Computed values

We ran HSE06 on Ba1 O1 S1 Zn1 in P6<sub>3</sub>mc, no. 186 (remark: without LO-TO splitting) and found that its highest-frequency Γ mode without LO–TO splitting is 605 cm^-1.

When Ga2Al2P3Sb in R3m (+4.5% shear strain between [0001] and [1-100]) is calculated with MACE-MPA-0 (machine-learned potential), the minimum optical phonon frequency ω<sub>min</sub> at the Γ point (imaginary modes negative) is 49.36 cm^-1.

We ran PBEsol on Cs2 K1 Sc3 Te6 in C2/m, no. 12 and found that its minimum optical phonon frequency ω<sub>min</sub> at the Γ point (imaginary modes negative) is 50.67 cm^-1.

When Hg1 Se3 Te2 Zn4 in Imm2, no. 44 is calculated with LDA, the volume per atom is 25 Å3/atom.

We ran r2SCAN on Al1 In2 Pd9 in Immm, no. 71 (+2.4% biaxial strain in the (001) plane) and found that its near-Fermi-level density of states (DOS, window half-width ≈ 0.4 eV) is 0.486 states/eV per atom, its elastic strain energy is 7.824 meV per atom and its mean in-plane normal stress in the tension-positive convention is 3.062 GPa.

When Ir1 Li1 Te2 in P-3m1, no. 164 is calculated with r2SCAN, the volume per atom is 22 Å3/atom.

When Ba4SeTe3 in Pmmm (at 3 GPa) is calculated with PBEsol, the static dielectric constant κ is 13.

When Li1 Pt1 Si1 Y1 in F-43m, no. 216 is calculated with B3LYP, the calculated direct gap E<sub>g</sub>,dir is 2.259 eV.

We ran r2SCAN+rVV10 on Ni1 Si2 Ta2 in Immm, no. 71 and found that its enthalpy of formation is -0.7 eV/atom.

We ran PET-OMat-S (machine-learned potential) on LaScCo4Ni2C2 in I4/mmm and found that its volume per atom is 12 Å3/atom.

When B2 P1 Sb1 in P-4m2, no. 115 (on the lattice of B2PAs) is calculated with r2SCAN, the average nearest-neighbor distance ⟨d<sub>NN</sub>⟩ is 1.971 angstrom and the average distance from the Sb site to its 4 nearest neighbors is 2.125 angstrom.

We ran r2SCAN on Hf1 N2 Ti2 in Immm, no. 71 (at 2.5 GPa) and found that its calculated E<sub>gap</sub> is 0.0 eV.

We ran PBEsol on Ca4 Ge1 Mn4 Sn3 in I4mm, no. 107 (on the lattice of Sr4Mn4Sn3Ge) and found that its magnetic moment per atom is 1.2 Bohr magnetons per atom.

In the lab, unstrained PtSn (B8_1, P63/mmc) shows a band gap of 0 eV (a metal, no gap). When NiAs-type PtSn (-1.5% biaxial strain in the (0001) plane) is calculated with HSE06, the calculated E<sub>gap</sub> is 0.0 eV.

We ran LDA on Ba2ZrTiN4 in P4mm and found that its minimum optical phonon frequency ω<sub>min</sub> at the Γ point (imaginary modes negative) is 79.45 cm^-1.

We ran PET-MAD-S 1.6 (machine-learned potential) on Ge1 Hg2 P4 Sn1 in I-4, no. 82 and found that its bulk modulus is 67 GPa.

When Ag1 Mo6 Ni1 in Pm-3, no. 200 is calculated with HSE06, the calculated E<sub>gap</sub> is 0.0 eV.

When Ga2 Lu1 Pt2 Sr1 in P-3m1, no. 164 is calculated with PBEsol, the near-Fermi-level density of states (DOS, window half-width ≈ 0.2 eV) is 0.522 states/eV per atom, the G<sub>VRH</sub> is 31.43 GPa, the Young's modulus E in the Hill approximation is 83.85 GPa, the elastic constant C<sub>11</sub> is 162.3 GPa, the elastic constant C<sub>12</sub> is 89.85 GPa and the elastic constant C<sub>13</sub> is 52.89 GPa.

When C3 Nb2 Ta1 W3 in P3m1, no. 156 is calculated with PET-OMat-S (machine-learned potential), the G<sub>VRH</sub> is 121.5 GPa, the Young's modulus E in the Hill approximation is 314.9 GPa, the elastic constant C<sub>11</sub> is 438.9 GPa, the elastic constant C<sub>12</sub> is 137.7 GPa, the elastic constant C<sub>13</sub> is 178.8 GPa and the elastic constant C<sub>33</sub> is 453.6 GPa.

We ran PBEsol on Cu1 Rh1 Te4 in P2/m, no. 10 and found that its near-Fermi-level density of states (DOS, window half-width ≈ 0.2 eV) is 0.444 states/eV per atom.

We ran RS-DDH on NaGaSnS4 in I-4 and found that its calculated direct gap E<sub>g</sub>,dir is 3.972 eV.

We ran LDA on As4 Te3 in R-3m, no. 166 (at 1.5 GPa) (remark: without LO-TO splitting) and found that its highest-frequency Γ mode without LO–TO splitting is 221 cm^-1.

We ran PBEsol on InAl3P2Sb2 in R3m (+0.5% biaxial strain in the (0001) plane) and found that its elastic strain energy is 0.511 meV per atom and its mean in-plane normal stress in the tension-positive convention is 0.643 GPa.

We ran LDA on Au1 Pt4 in R-3m, no. 166 and found that its enthalpy of formation is 0.0 eV/atom.

We ran LDA on Cu3 Pt1 in P6<sub>3</sub>/mmc, no. 194 and found that its volume per atom is 12 Å3/atom.

We ran HSE06 on AuB3 in P-6m2 and found that its calculated E<sub>gap</sub> is 0.0 eV.

We ran optB88-vdW on Ti3GaB in Pm-3m and found that its enthalpy of formation is -0.4 eV/atom.

We ran PBEsol on Ba1 Si1 Zn2 in R-3m, no. 166 and found that its near-Fermi-level density of states (DOS, window half-width ≈ 0.2 eV) is 0.597 states/eV per atom, its mean magnitude of the group velocity on the Fermi surface is 5.067 10⁵ m/s, its G<sub>VRH</sub> is 21.33 GPa, its Young's modulus E in the Hill approximation is 55.79 GPa, its elastic constant C<sub>11</sub> is 90.52 GPa and its elastic constant C<sub>12</sub> is 40.85 GPa.

We ran HSE06+D3 on Al1 Cl2 O2 Sc1 in Pmm2, no. 25 (remark: without LO-TO splitting) and found that its highest-frequency Γ mode without LO–TO splitting is 702 cm^-1.

When Ag2 Sr1 Te2 in P-3m1, no. 164 is calculated with HLE16, the calculated direct gap E<sub>g</sub>,dir is 2.138 eV.

When Li1 O4 P1 Zn1 in I-4, no. 82 is calculated with PBEsol, the harmonic average of the effective mass of holes over crystal directions is 2.741 m0, the G<sub>VRH</sub> is 28.39 GPa, the Young's modulus E in the Hill approximation is 74.42 GPa, the elastic constant C<sub>11</sub> is 93.10 GPa and the elastic constant C<sub>12</sub> is 40.77 GPa.

We ran PET-OMat-S (machine-learned potential) on N3 Ta2 W1 in P-62c, no. 190 and found that its minimum optical phonon frequency ω<sub>min</sub> at the Γ point (imaginary modes negative) is 136.9 cm^-1.